DFT results

Te-I, Mo in an interstitial position (Mo_i) by HSE => distance from the Mo atom to its nearest neighbour, Te (charge +2) 2.68 Å, distance from the Mo atom to its nearest neighbour, Te (charge +1) 2.66 Å, distance from the Mo atom to its nearest neighbour, Te (charge 0) 2.64 Å, distance from the Mo atom to its nearest neighbour, Te (charge -2) 2.71 Å
alpha-GeTe (space group R3m), Mo on Ge's site by DD-RSH-CAM => distance from the Mo atom to its nearest neighbour, Te (charge +1) 2.82 Å, displacement of the Mo atom from the lattice site (charge +1) 0.29 Å, distance from the Mo atom to its nearest neighbour, Te (charge 0) 2.86 Å, displacement of the Mo atom from the lattice site (charge 0) 0.25 Å